Within rev-vdW-DF2, the reaction cyclo[C(C(C)(CH2))CH(O)CHC(C)CHCH]* → cyclo[C(C(C)(CH2))CH(O)CC(C)CHCH]* + H* on Ru(0001) (remark: this method missed its lab check) is found to have an activation barrier from the adsorbed reactant of 1.45 eV. Within r2SCAN with semicore states, an In atom (bonded to 5 O at 2.10 to 2.27 Å) in amorphous InGaZnO$_4$ with a low mass density of 5.53 g cm⁻³ (defect-free, quenched sample 4) (remark: such values missed their lab check, which had only other elements; a learned potential made the glass) is found to have a quadrupole coupling C_Q of ¹¹⁵In of 292 MHz. Within a collision-limit estimate on ωB97M-V//PBE0-D3(BJ), the gas-phase reaction TiF4(py) → TiF4 + pyridine (py: pyridine) (remark: not checked against measurements) is found to have a log10 of an upper bound on the high-pressure rate constant in s⁻¹ (200 °C) of 8.6, a log10 of an upper bound on the high-pressure rate constant in s⁻¹ (300 °C) of 10.1 and a log10 of an upper bound on the high-pressure rate constant in s⁻¹ (400 °C) of 11.2. Within GGA-PBEsol, Al/Ta-substituted SrHfO$_3$ in the perovskite structure (1 Hf-site Al and 1 Hf-site Ta per 8 f.u.) (lowest arrangement found, stress-free, space group P-1) (remark: not checked against measurements) is found to have a lowest zone-center optical phonon (40-atom cell, no LO-TO splitting) of 35 cm-1 and a highest zone-center optical phonon (40-atom cell, no LO-TO splitting) of 841 cm-1. wurtzite ZnO with 50% Mg on the cation sublattice ((0001) film at -2% biaxial strain, one quasi-random Zn24Mg24O48 cell, single domain) was studied in GGA-PBEsol (remark: not checked against measurements), where its elastic constant C11 equals 203 GPa, its elastic constant C12 equals 120 GPa, its elastic constant C13 equals 103 GPa, its elastic constant C33 equals 219 GPa and its elastic constant C44 equals 37 GPa. Within r2SCAN on r2SCAN+rVV10 geometries, an O atom (bonded to 3 Ga of the surface) of reacted O3 (split into O2 (on As and Ga) and O (on Ga)) on bare GaAs(110) (coverage 0.74 per nm²) (remark: other products may be lower) is found to have a Bader charge of O (ground state) of -1.26 e, a Bader charge of O (with the core hole, counting its charge) of -0.80 e and an adsorbate's gain of Bader electrons with the core hole (which overstates the charge transfer) of 0.52. Within GGA-PBEsol, titanium-doped HfO$_2$ in the polar Pca2_1 phase, Ti on 9.38% of cation sites (stress-free, one quasi-random Hf29Ti3O64 cell, uniform polarization reversal with oxygen crossing the cation planes, through Pbcm) (remark: not checked against measurements) is found to have a switching barrier of 147.0 meV per formula unit, an energy of the reversed state relative to the start, with the dopants left in place of 0.2 meV per formula unit and a spontaneous polarization (half the charge switched along c) of 70.0 μC/cm². the Sc–Kr pair (neutral atoms, isolated) (lowest electronic state found) was studied in scalar-relativistic r2SCAN, where its highest occupied orbital energy (0.25 Å apart) equals -1.59 eV, its highest occupied orbital energy (0.3 Å apart) equals -2.33 eV, its highest occupied orbital energy (0.35 Å apart) equals -2.58 eV, its highest occupied orbital energy (0.4 Å apart) equals -3.13 eV, its highest occupied orbital energy (0.45 Å apart) equals -3.06 eV and its highest occupied orbital energy (0.5 Å apart) equals -2.97 eV. Within PBE0-D3(BJ) on r2SCAN+rVV10 geometries, one CH4 molecule in amorphous SiO2 with one OH group to six Si (modelled as Si36O75H6) (at one cell's bottleneck, in a ring of 12 Si and 12 O atoms, centred 2.35 Å from the nearest atom of the undisturbed glass, closest contact H to O 2.11 Å) (remark: not checked against measurements; the glass is a bond-switching model) is found to have a barrier to permeation (highest point of the easiest path through the glass, relative to the free gas) of 0.63 eV and a barrier to diffusion (highest point of the easiest path through the glass, relative to the lowest site) of 1.02 eV. The etch reaction MnCl2(s) + Hhfac(g) → MnCl(hfac)(g) + HCl(g) of crystalline MnCl$_2$ in R-3m was studied in RPBE//r2SCAN+rVV10 (remark: only r2SCAN+rVV10 has a lab check's verdict), where its overall reaction energy per atom removed equals 0.89 eV. Within HSE, iridium replacing silicon (IrSi) in beta-Si$_3$N$_4$ (net spin 1 μB at charge -2 and 0 μB at charge -3, in a metastable form at charge -2) (remark: the spin is unsure; one vibration describes it poorly; such values missed their lab check) is found to have a Huang Rhys factor (charge -2, from the geometry of charge -3) of 50, an effective phonon energy (charge -2, along the -2/-3 configuration coordinate) of 26 meV, a Huang Rhys factor (charge -3, from the geometry of charge -2) of 20, an effective phonon energy (charge -3, along the -2/-3 configuration coordinate) of 47 meV and an emission width at 0 K (hole capture at charge -3) of 0.49 eV. Within transition-state theory on rev-vdW-DF2//r2SCAN+rVV10, the reaction O-[C3H9Si]* + MoO2Br2 → O-MoO2Br* + [C3H9Si]Br at a full inhibitor layer of (dimethylamino)trimethylsilane (bound by SiMe3(NMe2) + H* → SiC3H9* + C2H7N; 2.8 per nm²), less one molecule per cell, on amorphous SiO$_2$ film surface with an areal OH density of 4.1/nm² (1.45 nm² cell, gas at 10 Pa) (remark: not checked against measurements; one patch of a glass that a learned potential made; the slab has a lower form; with estimated vibrations) is found to have a log10 of the rate constant of the reaction from the adsorbed state in s⁻¹ (400 °C) of 0.2. Within LC-ωPBE-D3(BJ)/SMD//B3LYP-D4, F⁻-induced Ge–Si bond scission in the SiGe model cluster Ge(GeH$_3$)$_2$(OH)-SiH$_3$ in water (3 further explicit waters, etchant at 1 mol/L, direct path with no adduct) (remark: this method missed its lab check) is found to have a Gibbs energy of the reactant complex relative to the separated reactants (25 °C) of 29.0 kJ/mol, a Gibbs energy of the intermediate relative to the separated reactants (with the bond broken and a new group on the center, 25 °C) of 152.9 kJ/mol, a Gibbs energy of the second transition state relative to the separated reactants (H transfer, 25 °C) of 155.8 kJ/mol and a Gibbs energy of the product complex relative to the separated reactants (25 °C) of 49.8 kJ/mol. the reaction Mo(N(CH3)2)4(g) + 8/3 NH3(g) → Mo(s) + 10/3 N2(g) + 8 CH4(g) was studied in rev-vdW-DF2 (remark: this method missed its lab check, putting depositions too far uphill), where its electronic reaction energy equals -3.58 eV, its reaction free energy with each gas at 1 bar (200 °C) equals -9.31 eV, its reaction free energy with each gas at 1 bar (300 °C) equals -10.35 eV and its reaction free energy with each gas at 1 bar (400 °C) equals -11.38 eV. Within HSE06 on r2SCAN+rVV10 geometries, the AbA BcB stacking state of parallel-aligned bilayer H-MoTe$_2$ (under a vertical pressure of 0.5 GPa, sites lettered from the bottom, anions in capitals) (remark: not checked against measurements) is found to have a calculated band gap of 1.45 eV. Within r²SCAN, an excess Sn atom in non-crystalline InGaZnO$_4$ (charge +4, mean over cells) (remark: a learned potential made the glass) is found to have a Bader charge of Sn (at the transition state of migration) of 2.48 e, a net spin moment (at the transition state of migration) of 0 μB, a distance from Sn to its nearest atom (at the transition state of migration) of 1.96 Å and a strain energy of the glass (at the transition state of migration) of 9.28 eV.